Calculated properties

Task: estimate the r2SCAN+SOC result for the N<sub>C</sub> defect (next to 4 Si) in trigonal Ta<sub>2</sub>TiSi<sub>2</sub>C<sub>5</sub> [#156] (substitution level 1/15).
Answer: substitution energy E<sub>sub</sub> -0.94 eV

Q: What does DFT-r2SCAN give for monoclinic SrScCuTe<sub>3</sub> [#11]?
A: The calculated largest spacing between adjacent energy levels near the Fermi level is 0.399 eV and the calculated energy gap between occupied and unoccupied states is 0.399 eV.